Calculated properties

| Crystal | Space group | Case | Method | Remark | Result | lab value |
|---|---|---|---|---|---|---|
| TiNbMoSi5 | P4/mmm | - | PET-OMat-S (machine-learned potential) | doubtful: it relaxed to a cell whose proportions differ from the given one's by over 8% | stiffness matrix element C11 119.5 GPa; stiffness matrix element C12 181.8 GPa; stiffness matrix element C13 118.3 GPa; stiffness matrix element C33 186.2 GPa; stiffness matrix element C44 -1.31 GPa | - |
| CdI2-type tin diselenide | - | at 4 gigapascals | DD-r2SCANH | - | theoretical Eg 0.94 eV | SnSe2 (P-3m1) at ambient pressure: band gap 1.02 eV |
| InGa3As4 | Pm | - | PBE0 | - | theoretical Eg 1.46 eV | In0.25Ga0.75As (alloy, F-43m): band gap 1.18 eV (film, strained on GaAs, optical measurement) |
| IrPtGe4 | P4/mmm | - | MACE-MPA-0 (machine-learned potential) | - | lowest q = 0 optical phonon frequency ν_opt (minus sign if imaginary) 75.62 cm⁻¹ | - |